DFT results

Calculations on an ultrathin sheet of Bi2OS2 with GGA-PBEsol yield an ionisation energy of 4.98 eV.
With HSE, we obtain for Ge5Si(100) surface [No. 44] (6.0 Å film, hydrogen-capped) an ionisation energy of 5.06 eV.
With GGA-PBEsol, we obtain for a (11-20)-oriented film of CdS (about 8 Å thick, with Te for the outermost S) an ionisation energy of 5.66 eV.
Calculations on ordered Hf0.5Ti0.5O2(100) surface [No. 12] (10.2 Å film) with GGA-PBE yield an ionisation energy of 6.02 eV.
With WC, we obtain for GaIn2PAs2(010) surface [No. 8] (4.2 Å film) an ionisation energy of 5.16 eV.
With GGA-PBE, we obtain for GaIn2As3(100) surface [No. 119] (4.2 Å film) an ionisation energy of 5.02 eV.
Calculations on diamond cubic Si(111) surface (9.4 Å film, hydrogen-capped) with GGA-PBE yield an ionisation energy of 4.84 eV.
Calculations on ordered Cd0.5Zn0.5O(11-20) surface [No. 160] (6.9 Å film) with DFT-LDA yield an ionisation energy of 6.05 eV.